Formula; System; Functional; Remark; Result
low-density non-crystalline InGaZnO₄ (mass density 5.53 g/cm³); O atom (neighbours Zn at 1.96 Å (which has 4 O), Zn at 2.09 Å (4 O), In at 2.11 Å (5 O), In at 2.30 Å (5 O)), sample 7, generated by quenching, no defect introduced, smeared by 1 eV, energy axis anchored to the peak position measured for ZnO; LAK with a full core hole on r2SCAN geometries; "not checked against measurements; a learned potential made the glass"; "peak cross-section of the O K-edge absorption (1st of 3 peaks) 1.07 Mb; peak cross-section of the O K-edge absorption (2nd of 3 peaks) 0.91 Mb; peak cross-section of the O K-edge absorption (3rd of 3 peaks) 0.32 Mb"
amorphous indium zinc oxide with an atomic In:Zn ratio of 1:3; O atom (neighbours Zn at 1.93 Å (which has 4 O), In at 2.07 Å (6 O), In at 2.12 Å (6 O)), sample 5, generated by quenching, no defect introduced, smeared by 1 eV, energy axis anchored to the peak position measured for ZnO; r2SCAN with a full core hole; "not checked against measurements; a learned potential made the glass"; "peak cross-section of the O K-edge absorption (1st of 5 peaks) 0.97 Mb; peak cross-section of the O K-edge absorption (2nd of 5 peaks) 0.73 Mb; peak cross-section of the O K-edge absorption (3rd of 5 peaks) 0.58 Mb; peak cross-section of the O K-edge absorption (4th of 5 peaks) 0.43 Mb; peak cross-section of the O K-edge absorption (5th of 5 peaks) 0.37 Mb"
amorphous gallium zinc oxide with an atomic Ga:Zn ratio of 1:5; O atom (neighbours Zn at 1.87 Å (which has 4 O), Zn at 1.92 Å (5 O), Zn at 1.92 Å (4 O), Zn at 2.08 Å (5 O)), sample 4, generated by quenching, no defect introduced, smeared by 1 eV, energy axis anchored to the peak position measured for ZnO; r2SCAN with half a core hole; "not checked against measurements; a learned potential made the glass"; "peak cross-section of the O K-edge absorption (1st of 3 peaks) 1.19 Mb; peak cross-section of the O K-edge absorption (2nd of 3 peaks) 0.67 Mb; peak cross-section of the O K-edge absorption (3rd of 3 peaks) 0.63 Mb"
amorphous In-Zn oxide (In:Zn = 5:1); "O atom (neighbours In at 2.17 Å (which has 6 O), In at 2.18 Å (4 O), In at 2.21 Å (6 O), In at 2.25 Å (5 O); 2.41 Å from the defect) at an O vacancy (charge 0; the missing O was bonded to 4 In; nearest metals In at 1.9 Å, In at 1.9 Å, In at 2.3 Å, In at 2.4 Å and In at 3.8 Å), 1 eV broadening, energy scale calibrated to ZnO's measured peak"; r2SCAN with half a core hole; "not checked against measurements; a learned potential made the glass; it may ionize in a larger cell"; "peak cross-section of the O K-edge absorption (1st of 2 peaks) 1.39 Mb; peak cross-section of the O K-edge absorption (2nd of 2 peaks) 0.88 Mb"